DFT results

LAK on r2SCAN geometries predicts that an O atom (bonded to 1 In, 1 Ga and 2 Zn; to 1 In and 2 Ga without the defect; 2.90 Å from the defect) at interstitial H (charge -1; as a hydroxyl; nearest metals Zn at 2.4 Å, Ga at 2.5 Å, In at 2.5 Å, In at 2.8 Å and Ga at 3.2 Å) in amorphous InGaZnO4 of low density (5.53 g/cm³) (remark: such values missed their lab check; a learned potential made the glass; metals trap two of the electrons, and in HSE06 such forms are almost never as stable as charge +1; includes a lasting rearrangement of the glass; the sign means little, as η is near 1) has an oxygen-17 quadrupolar coupling C_Q of 1.94 MHz.

r2SCAN ΔSCF on r2SCAN+rVV10 geometries predicts that a Si atom (in C5H15N2Si; bonded to 2 N and C, and to O of the surface) of the adsorbed product of the step O-H* + SiMe2(NMe2)2 → O-SiMe(NMe2)2* + CH4 on a-SiO2 (4.1 OH/nm²) (adsorbed at an areal density of 0.69/nm²) (remark: its lab check passed, but had no case like this; one small patch, and a learned potential made the glass; the surface is metastable, as it has a lower form; the product may have lower forms) has a Si 2p3/2 core-level binding energy (CLBE, from the surface's pre-adsorption vacuum level, aligned to one measured peak) of 107.05 eV, an EB(Si 2p3/2) − EB(substrate Si 2p3/2) of -1.81 eV, a Si 2p3/2 initial-state shift vs. the substrate line of -1.57 eV and a final-state contribution to the Si 2p3/2 core-level shift relative to the substrate peak of -0.24 eV.